When ordered LiCl<sub>0.5</sub>I<sub>0.5</sub> in P4mm, #99 is calculated with MACE-MPA-0+D3(BJ) (machine-learned potential), the ΔH<sub>f</sub> is -1.7 eV atom⁻¹.

We ran DFT-PBE on ordered Sn<sub>0.5</sub>Ge<sub>0.5</sub>Se<sub>2</sub> in Cmmm, #65 and found that its ΔH<sub>f</sub> is 0.0 eV atom⁻¹.

When an atomically thin sheet of PtSSe is calculated with revTPSS, the ΔH<sub>f</sub> is -0.3 eV atom⁻¹.

We ran DFT-PBEsol on AlNi<sub>2</sub>Ti<sub>2</sub>Sb in R3m, #160 and found that its ΔH<sub>f</sub> is -0.6 eV atom⁻¹.

When Hf3MoSi4 in Pm is calculated with DFT-PBEsol (remark: doubtful: it includes the strain energy of another functional's geometry), the ΔH<sub>f</sub> is -0.7 eV atom⁻¹.

When MoWS<sub>3</sub>Se in Pm, #6 is calculated with PBE+D3(BJ), the ΔH<sub>f</sub> is -0.9 eV atom⁻¹.

When TaNbP2 in Imm2 is calculated with DFT-r2SCAN, the ΔH<sub>f</sub> is -1.1 eV atom⁻¹.

We ran DFT (LDA) on WHfS2Se2 in P3m1 (remark: doubtful: it includes the strain energy of another functional's geometry) and found that its ΔH<sub>f</sub> is -1.1 eV atom⁻¹.